First-principles data

Q: What does PBE give for ReW3V4Zr4 (C2/m, monoclinic) (uniaxial [100] strain of +2%)?
A: The strain-induced change in total energy is 2.926 meV/atom and the σ (uniaxial, tension positive) is 2.805 GPa.

Task: estimate the PBE result for a sheet of In2Te3.
Answer: near-Fermi-level density of states (DOS, window half-width ≈ 0.2 eV) 0.389 states/eV per atom

Task: estimate the PBEsol result for Al2NP (P-4m2, tetragonal) (remark: without LO-TO splitting).
Answer: ω_max(Γ) 529 1/cm

Task: estimate the SCAN result for kyanite (Al2SiO5) (uniaxial [001] strain of -1.5%).
Answer: calculated band gap Eg 6.68 eV
In experiments on unstrained Al2SiO5 (kyanite, P-1), the band gap is 9.4 eV (300 K, normal-incidence specular reflectance).

Task: estimate the MACE-MPA-0 (machine-learned potential) result for GaBN2 (P3m1, trigonal).
Answer: compression modulus 234 GPa

Task: estimate the revTPSS result for MoTaS2Se2 (P3m1, trigonal).
Answer: near-Fermi-level density of states (DOS, window half-width ≈ 0.2 eV) 0.430 states/eV per atom

Task: estimate the PBEsol result for SnFe4Ti2C (P4/mmm, tetragonal) (pressure: 4 GPa).
Answer: volume strain εV -1.644 %

Task: estimate the vdW-DF-C09 result for MoHfS4 (P-6m2, hexagonal) (under biaxial strain of -1% in the (0001) plane) (remark: doubtful).
Answer: near-Fermi-level density of states (DOS, window half-width ≈ 0.2 eV) 0.131 states/eV per atom